Calculated properties

We ran r²SCAN-D4/SMD//B3LYP-D4 with 12 explicit outer waters on the formation of [Co(C<sub>6</sub>H<sub>15</sub>NO<sub>3</sub>)(H<sub>2</sub>O)<sub>2</sub>]²⁺ from [Co(H<sub>2</sub>O)<sub>6</sub>]²⁺ and C<sub>6</sub>H<sub>15</sub>NO<sub>3</sub> with release of 4 H<sub>2</sub>O in aqueous solution (ligand, in any protonation state: triethanolamine) (remark: the same calculation in ωB97M-V/SMD missed its lab check; the method's mean absolute error on like measurements is 2.9 log units) and found that its lg K for complex formation at 25 °C is 8.1.
We ran PBE0-D3(BJ)/SMD//B3LYP-D4 with 12 explicit outer waters on the aqueous equilibrium [Ga(H2O)6]³⁺ + C8H4O4²⁻ ⇌ [Ga(C8H4O4)(H2O)4]⁺ + 2 H2O (ligand, in any protonation state: phthalate) (remark: the same calculation in ωB97M-V/SMD missed its lab check; the method's mean absolute error on like measurements is 3.3 log units) and found that its lg K for complex formation at 25 °C is 4.2.
When the aqueous equilibrium [Mn(H2O)6]³⁺ + C5H7O2⁻ ⇌ [Mn(C5H7O2)(H2O)4]²⁺ + 2 H2O (ligand, in any protonation state: acetylacetonate) is calculated with ωB97M-V/SMD//B3LYP-D4 with 12 explicit outer waters (remark: this method missed its lab check; the method's mean absolute error on like measurements is 2.5 log units), the lg K for complex formation at 25 °C is 17.0 and the standard-state reaction Gibbs free energy (25 °C) is -97.2 kJ mol⁻¹.
When the aqueous equilibrium [Sc(C6H4O2)(H2O)4]⁺ + C6H4O2²⁻ ⇌ [Sc(C6H4O2)2(H2O)2]⁻ + 2 H2O (ligand, in any protonation state: catecholate) is calculated with r²SCAN-D4/SMD//B3LYP-D4 with 12 explicit outer waters (remark: the same calculation in ωB97M-V/SMD missed its lab check; the method's mean absolute error on like measurements is 2.9 log units), the lg K for complex formation at 25 °C is 13.8.